{"formula": "Ni-Ag-In compound NiAg8In5", "sg": "Pm", "xc": "BEEF-vdW", "near-Fermi-level density of states (DOS, window half-width ≈ 0.4 eV) [states/eV per atom]": 0.349}
{"formula": "Ti-Ta compound Ti5Ta", "sg": "P2/m", "xc": "DFT-PBEsol", "remark": "doubtful: it relaxed to a cell whose proportions differ from the given one's by over 8%", "near-Fermi-level density of states (DOS, window half-width ≈ 0.4 eV) [states/eV per atom]": 1.558}
{"formula": "Fe-Co-Ni compound Fe2Co3Ni2", "sg": "R3m", "case": "Rh(Co) defect (next to 9 Co and 3 Fe), x_Rh = 8.33%", "xc": "r2SCAN+rVV10", "near-Fermi-level density of states (DOS, window half-width ≈ 0.4 eV) [states/eV per atom]": 0.883, "spin polarization near EF [%]": -68.86, "total spin moment per cell [Bohr magnetons]": 49.42, "maximum spin magnetic moment on a single atom [Bohr magnetons]": 2.918}
{"formula": "scandium rhodium copper boride Sc2Rh5CuB2", "sg": "P4/mbm", "xc": "r2SCAN+rVV10", "near-Fermi-level density of states (DOS, window half-width ≈ 0.4 eV) [states/eV per atom]": 0.464}
{"formula": "Pt4S2Se3Te3", "sg": "Pm", "case": "neutral V(Se) defect (site 1 of 3), supercell of 24 atoms", "xc": "hybrid DFT (HSE06)", "near-Fermi-level density of states (DOS, window half-width ≈ 0.4 eV) [states/eV per atom]": 0.215}
{"formula": "barium strontium gold oxide Ba3SrAu2O", "sg": "Immm", "xc": "TM", "near-Fermi-level density of states (DOS, window half-width ≈ 0.4 eV) [states/eV per atom]": 0.754}
{"formula": "Nb-Ni-Al compound NbNi4Al5", "sg": "P4/mmm", "case": "neutral V(Ni) defect (site 1 of 2), supercell of 40 atoms", "xc": "DFT-PBEsol", "near-Fermi-level density of states (DOS, window half-width ≈ 0.4 eV) [states/eV per atom]": 0.419}
{"formula": "titanium vanadium nitride Ti4VN4", "sg": "I4/m", "case": "Nb(V) defect, substituted fraction x = 1/4", "xc": "DFT-PBEsol", "near-Fermi-level density of states (DOS, window half-width ≈ 0.4 eV) [states/eV per atom]": 0.458}
{"formula": "tantalum niobium carbide Ta5Nb3C8", "sg": "P4/mmm", "case": "neutral V(C) defect (site 4 of 4), supercell of 32 atoms", "xc": "r2SCAN+SOC", "near-Fermi-level density of states (DOS, window half-width ≈ 0.4 eV) [states/eV per atom]": 0.349}
{"formula": "Fe-Pt-Pd-Ni compound FePtPdNi5", "sg": "Amm2", "xc": "DFT (r2SCAN)", "near-Fermi-level density of states (DOS, window half-width ≈ 0.4 eV) [states/eV per atom]": 0.945, "maximum spin magnetic moment on a single atom [Bohr magnetons]": 3.284}
{"formula": "calcium nickel zinc antimonide Ca3Ni2Zn2Sb4", "sg": "P-3m1", "case": "Al(Zn) defect, substituted fraction x = 1/6", "xc": "DFT (LDA)", "near-Fermi-level density of states (DOS, window half-width ≈ 0.4 eV) [states/eV per atom]": 0.479}
{"formula": "calcium ruthenium germanide Ca3Ru4Ge4", "sg": "I-43m", "case": "neutral Ge(Ca) defect, supercell of 44 atoms", "xc": "N12", "near-Fermi-level density of states (DOS, window half-width ≈ 0.4 eV) [states/eV per atom]": 0.548}